Simulation summary

When a surface Ti atom (bonded to 5 N, and to N of the adsorbate; 0.2 Å above the adsorbate-free surface's top heavy atom) beside intact adsorbed NO on pristine TiN(100) (surface concentration Γ = 0.86 nm⁻²) is calculated with RPBE ΔSCF on r2SCAN+rVV10 geometries (remark: its lab check passed, but had no case like this; its calibration, in a metal, may not carry over), the EB(Ti 2p3/2) (EF = 0, calibrated to one experimental line) is 454.61 eV.

We ran r2SCAN ΔSCF on r2SCAN+rVV10 geometries on a surface Ti atom (bonded to 8 Si, and to P of the adsorbate; level with the adsorbate-free surface's top heavy atom) beside intact adsorbed PH3 on bare C54-TiSi2(001) (coverage 0.64 per nm²) (remark: its lab check passed, but had no case like this; the thin slab distorts; the surface is metastable, as it has a lower form; its calibration, in a metal, may not carry over; at best metastable, as a reacted form is lower) and found that its EB(Ti 2p3/2) (EF = 0, calibrated to one experimental line) is 453.70 eV.